When substitutional zinc on the cadmium site (Zn_Cd) (site 1 of 2) in magnesium cadmium telluride MgCd3Te4 (Amm2) (1 in every 12 substituted) is calculated with HSE06, the calculated largest energy gap near the Fermi level is 1.873 eV and the calculated ε(lowest unoccupied) − ε(highest occupied) is 1.873 eV.
We ran HSE06 on AlGa3PAs2Sb (P1) and found that its density is 4.735 g/cm3, its average nearest-neighbor distance ⟨dNN⟩ is 2.442 angstrom, its lattice parameter a is 5.740 angstrom, its lattice constant b is 5.740 angstrom, its lattice constant c is 7.023 angstrom and its average distance between Ga and its 4 nearest neighbours is 2.487 angstrom.
When Ti2N2S (Cmc21) is calculated with PBEsol, the calculated energy gap is 1.3 eV.
When intermetallic TiCu2Al (P2/m) is calculated with r²SCAN, the lattice parameter a is 4.688 angstrom, the lattice constant b is 2.607 angstrom and the lattice constant c is 4.944 angstrom.
We ran MEAM (force field) on intermetallic Fe8Co (I4/mmm) (remark: without LO-TO splitting) and found that its highest optical phonon frequency at Γ is 281 1/cm.
When the neutral boron interstitial (B_i) in intermetallic Sr3Mg2In9 (C2/m) (28-atom host supercell) is calculated with v2-sregTM, the DOS within ~0.4 eV of EF is 0.359 states/eV per atom.
When Al6N2P3As (Cm) is calculated with PET-OMat-S+D3(BJ) (machine-learned potential), the E_form is -0.7 eV atom⁻¹.
We ran PBEsol+SOC on substitutional chlorine on the oxygen site (Cl_O) (6-fold site) in TaGdNaKO5 (P4/nmm) (1 in every 20 substituted) (remark: doubtful) and found that its total spin magnetic moment of the cell is 28.78 μ_B, its maximum local spin moment is 6.744 μ_B and its maximum absolute m_orb over all atomic sites is 0.018 μ_B.
When the (11-20) surface plane of niobium chromium gallium carbide NbCrGaC (P63mc) (thickness t = 7.5 Å) is calculated with r²SCAN (remark: doubtful), the work function is 3.8 eV.
We ran HSE06 on a neutral calcium vacancy (V_Ca) (16-fold site) in intermetallic Ca3Pd7Ag2 (C2/m) (36-atom host supercell, chemical potentials taken from the elemental phases) (remark: doubtful: it includes the strain energy of another functional's geometry) and found that its formation enthalpy is 3.1 eV.
We ran r²SCAN on intermetallic Ti5Ga3 (C2/c) and found that its DOS within ~0.4 eV of EF is 0.695 states/eV per atom, its spin polarization near the Fermi level is -2.87 % and its maximum local spin moment is 0.710 μ_B.
When AlGa6CN6 (C2) (intermediate defect pair) is calculated with PBEsol (remark: doubtful: the moment doesn't fit the electron count, so bands are partly filled on this k-mesh), the calculated largest energy gap near the Fermi level is 1.541 eV and the calculated ε(lowest unoccupied) − ε(highest occupied) is 0.000 eV.
When substitutional indium on the germanium site (In_Ge) in barium nickel germanide BaNi3Ge2 (P63/mmc) (1 in every 12 substituted) is calculated with HSEsol, the DOS within ~0.4 eV of EF is 0.446 states/eV per atom.
We ran r²SCAN on the (010) surface plane of lanthanum antimonide La2Sb (Pnma) (thickness t = 10.1 Å) and found that its surface energy γ is 0.8 J m⁻².
We ran WC on Cd2TaNbO7 (Cm) and found that its electron effective mass is 0.72 m0.
When a neutral S vacancy (next to 3 Mg and 3 Y) in MgY2S3 (P-3m1) (24-atom cell, from the pure elements) is calculated with SevenNet-l3i5 (machine-learned potential), the formation enthalpy is 4.1 eV.
We ran optB88-vdW on a neutral silver vacancy (V_Ag) (4-fold site) in intermetallic Ba2Ag3In4Ga (P-4m2) (30-atom host supercell) and found that its DOS within ~0.4 eV of EF is 0.570 states/eV per atom.
We ran MS1 on substitutional zirconium on the hafnium site (Zr_Hf) in yttrium hafnium nitride Y2HfN3 (P-3m1) (1 in every 4 substituted) and found that its DOS within ~0.4 eV of EF is 0.182 states/eV per atom.
When a neutral gallium vacancy (V_Ga) (site 1 of 3) in gallium aluminum arsenide Ga5Al2As7 (Imm2) (28-atom host supercell) is calculated with PBEsol (remark: doubtful), the total spin magnetic moment of the cell is 0.158 μ_B and the maximum local spin moment is 0.028 μ_B.
When In5CP2N2 (C2/m) is calculated with r²SCAN (remark: doubtful: the cell and its end members may not have kept one structure), the enthalpy of mixing ΔH_mix from the I4/m end members In5CN4 and In5CP4 is 125.8 meV/atom.
When a (110)-oriented slab of intermetallic SrZrPt2 (thickness ≈ 10 Å, indices referred to the ordered cell) is calculated with r²SCAN, the DOS within ~0.2 eV of EF is 0.574 states/eV per atom.
We ran LDA+SOC on substitutional ruthenium on the platinum site (Ru_Pt) in Cr3Si-type PtNb3 (x_Ru = 25%) and found that its DOS within ~0.4 eV of EF is 0.972 states/eV per atom.
When Ga3Al5P4As4 (Cm) is calculated with MS-B86bl, the electron effective mass is 0.25 m0.
We ran r2SCAN+D3(BJ) on a free-standing 2D crystal of tantalum molybdenum sulfide TaMoS4 (Pc) (2-layer stack) and found that its average nearest-neighbor distance ⟨dNN⟩ is 2.417 angstrom, its thickness excluding van der Waals radii is 9.157 angstrom and its average interlayer distance d is 6.065 angstrom.